* WF6 adsorbate on the clean (111) surface of platinum, not dissociated, surface concentration 0.94E14 cm-2: r²SCAN+rVV10 (remark: the program warned about an electronic state) minimum nonbonded F(ads)···Pt(surf) distance 2.92 angstrom, maximum change in W–F bond length upon adsorption 0.010 angstrom